{"formula": "BaAgPSe3", "sg": "P21/m", "xc": "SevenNet-l3i5 (machine-learned potential)", "volume [Å³/atom]": 26.5}
{"formula": "orthorhombic intermetallic TaRhPdAg", "sg": "Pmmm", "xc": "optPBE-vdW", "energy of formation [eV/atom]": -0.11}
{"formula": "Mg2Zn5Te7", "sg": "R3m", "xc": "DFT-PBEsol", "mean electron mass [m_e]": 0.11}
{"formula": "orthorhombic AlBa2GaSn2Zn4", "sg": "Amm2", "xc": "DFT-PBEsol", "longitudinal speed of sound in a polycrystal [km/s]": 3.815, "transverse speed of sound in a polycrystal [km/s]": 2.127, "elastic Debye temperature [K]": 247.5}
{"formula": "orthorhombic vanadium tantalum phosphide VTaP2", "sg": "Imm2", "xc": "DFT-HSE06", "calculated band gap [eV]": 0.00}
{"formula": "orthorhombic ordered HgTe0.5Se0.5", "sg": "Pmn21", "xc": "PET-OMat-S+D3(BJ) (machine-learned potential)", "highest zone-centre vibration of the computed cell [cm⁻¹]": 163.7, "energy of mixing from HgSe and HgTe in the Pnma structure [meV/atom]": 8.771}
{"formula": "orthorhombic intermetallic Nb4W3Al", "sg": "Pmmm", "xc": "DFT-HSE06", "density of states within about 0.2 eV of the Fermi level [states/eV per atom]": 0.387}
{"formula": "cubic AgF6KRbRh", "sg": "F-43m", "xc": "PET-MAD-S 1.6 (machine-learned potential)", "volume [Å³/atom]": 16.2}
{"formula": "rhombohedral Cd2SSe4Zn3", "sg": "R3m", "case": "-4.5% isotropic strain within the (11-20) plane", "xc": "DFT-HSE06", "lowest optical phonon at the zone centre (negative if imaginary) [cm⁻¹]": 26.09}
{"formula": "alpha-iron disilicide", "case": "-1.6% isotropic strain within the (001) plane", "xc": "PET-OMat-S (machine-learned potential)", "lowest optical phonon at the zone centre (negative if imaginary) [cm⁻¹]": 218.5}
{"formula": "HfTaZn", "sg": "Fmmm", "xc": "MACE-MPA-0 (machine-learned potential)", "volume [Å³/atom]": 17.8}
{"formula": "orthorhombic intermetallic HfZr2Pt3Ga3", "sg": "Amm2", "xc": "DFT-HSE06", "energy of formation [eV/atom]": -1.14}